We ran PBEsol+DMFT on PdO2F5 (space group P1) (under uniaxial strain of +2.4% in the [001] direction) and found that its largest lasting magnetic moment of any d shell in the paramagnetic regime is 0.037 μB, its max. instantaneous d moment is 1.021 μB and its quasiparticle mass enhancement 1/Z is 1.003.

When V2Cr2Al5 (space group Immm) is calculated with PBEsol+DMFT, the largest lasting magnetic moment of any d shell in the paramagnetic regime is 1.162 μB, the max. instantaneous d moment is 2.334 μB and the quasiparticle mass enhancement 1/Z is 1.916.

When Ti4TaCrB4 (space group P3m1) is calculated with PBEsol+DMFT, the largest lasting magnetic moment of any d shell in the paramagnetic regime is 1.092 μB, the max. instantaneous d moment is 2.200 μB and the quasiparticle mass enhancement 1/Z is 1.555.

When CoAg6Al (space group P4/mmm) (at the lattice parameters of CoPt6Al) is calculated with PBEsol+DMFT, the largest lasting magnetic moment of any d shell in the paramagnetic regime is 1.761 μB and the max. instantaneous d moment is 1.895 μB.

When HRhS2 (space group Pmn21) (under biaxial strain of -1.6% in the (010) plane) is calculated with PBEsol+DMFT, the largest lasting magnetic moment of any d shell in the paramagnetic regime is 0.021 μB and the max. instantaneous d moment is 1.171 μB.

When TaW6Mo (space group P4/mmm) is calculated with PBEsol+DMFT, the largest lasting magnetic moment of any d shell in the paramagnetic regime is 0.046 μB, the max. instantaneous d moment is 1.711 μB and the quasiparticle mass enhancement 1/Z is 1.011.

We ran PBEsol+DMFT on MnPdSeS3 (space group Cm) (under uniaxial strain of +0.8% in the [010] direction) and found that its largest lasting magnetic moment of any d shell in the paramagnetic regime is 3.221 μB and its max. instantaneous d moment is 3.454 μB.

We ran PBEsol+DMFT on TiPt3S3Te4Se (space group Cm) (under biaxial strain of +0.8% in the (100) plane) and found that its largest lasting magnetic moment of any d shell in the paramagnetic regime is 0.036 μB, its max. instantaneous d moment is 1.508 μB and its quasiparticle mass enhancement 1/Z is 1.021.

When YCr2AlO6 (space group R3) (R3 ordering, 62% unlike pairs) is calculated with PBEsol+DMFT (remark: not the ground state), the largest lasting magnetic moment of any d shell in the paramagnetic regime is 2.928 μB and the max. instantaneous d moment is 3.068 μB.

We ran PBEsol+DMFT on Zr3Co2Cu (space group P4/mmm) and found that its largest lasting magnetic moment of any d shell in the paramagnetic regime is 0.417 μB, its max. instantaneous d moment is 1.495 μB and its quasiparticle mass enhancement 1/Z is 1.401.

When K2CuAuCl6 (space group I4/mmm) is calculated with PBEsol+DMFT, the largest lasting magnetic moment of any d shell in the paramagnetic regime is 0.000 μB and the max. instantaneous d moment is 0.249 μB.

When Mo5Co (space group Cmmm) is calculated with PBEsol+DMFT, the largest lasting magnetic moment of any d shell in the paramagnetic regime is 1.045 μB, the max. instantaneous d moment is 1.764 μB and the quasiparticle mass enhancement 1/Z is 2.048.